DFT-r2SCAN gives an O atom (neighbours In at 2.07 Å (which has 6 O), In at 2.10 Å (5 O), In at 2.12 Å (5 O); 2.43 Å from the defect) at an O vacancy (charge +2; the missing O was bonded to 2 In, 1 Ga and 1 Zn; nearest metals Zn at 2.2 Å, In at 2.5 Å, In at 2.6 Å, Ga at 3.0 Å and Ga at 3.3 Å) in low-density a-InGaZnO$_4$ model with ρ = 5.53 g·cm⁻³ (remark: such values missed their lab check; a learned potential made the glass; includes a lasting rearrangement of the glass) a quadrupole coupling C_Q of ¹⁷O of 3.38 MHz and a field-gradient asymmetry η of 0.54.